DFT results

## 1T-TiSe2 (P-3m1)
PBEsol results
logarithmically averaged phonon energy ħω_log: 15.1 meV
defect-free London length λ$_L$: 85 nm
clean-limit coherence length: 330 nm
superconducting gap variation over the Fermi surface: 113 %
twice the first moment of the Eliashberg function α²F(ω): 161 meV²

## Ge1 Nb1 Sb1 (P4/nmm, tetragonal)
PBEsol results
logarithmically averaged phonon energy ħω_log: 17.9 meV
twice the first moment of the Eliashberg function α²F(ω): 64 meV²

## Ge1 Ir3 Mg2 (P6$_3$/mmc, hexagonal)
PBEsol results
logarithmically averaged phonon energy ħω_log: 7.6 meV
defect-free London length λ$_L$: 84 nm
clean-limit coherence length: 15 nm
superconducting gap variation over the Fermi surface: 64 %
twice the first moment of the Eliashberg function α²F(ω): 170 meV²

## Li3 Zn1 (Fm-3m, cubic)
PBEsol results
logarithmically averaged phonon energy ħω_log: 10.3 meV
defect-free London length λ$_L$: 39 nm
clean-limit coherence length: 174 nm
superconducting gap variation over the Fermi surface: 33 %
twice the first moment of the Eliashberg function α²F(ω): 284 meV²